Computed values

monoclinic zirconium oxide, Zr-site Fe, charge +1, spin 5/2, about C1 symmetry, nucleus: Zr with 7 O at 2.04 to 2.29 Å, 3.15 Å from the atom with the most spin by HSE (remark: hardly checked against measurements for such a metal; the isotropic part lacks core polarization) => Zr-91 spin-dipolar hyperfine constant A_dip (A∥ = A_iso + 2A_dip) -0.52 MHz